DFT results

Q: What does r²SCAN+rVV10 give for DyCdInCl6 (space group P-31c)?
A: The electron effective mass mn* (density of states) is 0.73 m₀, the CB effective density of states at 300 K is 1.6e+19 per cm³, the ΔE to next CB is 0.14 eV, the hole effective mass mh* is 1.3 m₀, the valence-band density-of-states effective mass is 2.0 m₀ and the VB effective density of states at 300 K is 7e+19 per cm³.